First-principles data

tetragonal La2MgZn4Ga3 [#115], (001) surface plane, terminated by half a plane of Zn over La and, on the other side, terminated by half a plane of Zn over MgGa; DFT (r2SCAN); γ_avg 1.19 J/m2; directionally averaged mean tensile surface stress f 0.3 N/m
cubic Ni8N [#225], (111) surface plane, terminated by N over 4 Ni and, on the other side, terminated by 4 Ni over 4 Ni; DFT (r2SCAN); γ_avg 1.92 J/m2; directionally averaged mean tensile surface stress f 3.2 N/m
triclinic Bi14MoO24 [#1], (1-11) surface plane, terminated by BiO over Bi2O2 and, on the other side, terminated by BiO over Bi2O3; DFT (r2SCAN); γ_avg 0.25 J/m2; directionally averaged mean tensile surface stress f 0.1 N/m
Pt7Zn12 [Pbam], (100) surface, ending in Zn over 2 Zn and, on the other side, ending in Zn over 3 Zn; DFT (r2SCAN); γ_avg 1.20 J/m2; directionally averaged mean tensile surface stress f 2.1 N/m
tetragonal BaPdIn2Sn [#107], (101) surface plane, terminated by In over Pd and, on the other side, terminated by Ba over In; DFT (r2SCAN); γ_avg 0.74 J/m2; directionally averaged mean tensile surface stress f 0.6 N/m
Zr3O [P6322], (10-10) surface, ending in Zr2O over Zr2O and, on the other side, ending in 2 Zr over Zr2O; DFT (r2SCAN); γ_avg 1.89 J/m2; directionally averaged mean tensile surface stress f 1.8 N/m
orthorhombic LaCo5 [#74], (110) surface plane, terminated by Co over Co and LaCo2 and, on the other side, terminated by Co over LaCo2; DFT (r2SCAN); γ_avg 1.81 J/m2; directionally averaged mean tensile surface stress f 1.3 N/m
La2Au4SnBi [P-3m1], (10-10) surface, ending in LaAu2 over LaAu2 and, on the other side, ending in SnBi over LaAu2; DFT (r2SCAN); γ_avg 0.90 J/m2; directionally averaged mean tensile surface stress f 1.9 N/m
Cu2MgSnTe4 [I-4], (001) surface, ending in half a plane of CuSn over 2 Te; r2SCAN+rVV10; γ_avg 0.61 J/m2; directionally averaged mean tensile surface stress f 0.7 N/m
cubic CuMnCr4Se8 [#216], (311) surface plane, terminated by Se (out of 3 Se) over Cr, 3 Se and Se and, on the other side, terminated by 2 Se (out of 3 Se) over Se; DFT (r2SCAN); γ_avg 0.70 J/m2; directionally averaged mean tensile surface stress f 0.4 N/m
rhombohedral Hf2MnFe3 [#166], (10-11) surface plane, terminated by Hf over Fe and, on the other side, terminated by MnFe2 over Hf; DFT (r2SCAN); γ_avg 2.45 J/m2; directionally averaged mean tensile surface stress f 0.4 N/m
Mg2FeNbO6 [R3], (11-20) surface, ending in O over O, O and Mg2FeNb; r2SCAN+U; γ_avg 1.49 J/m2; position of filled surface states above the valence band edge 0.83 eV; directionally averaged mean tensile surface stress f 1.2 N/m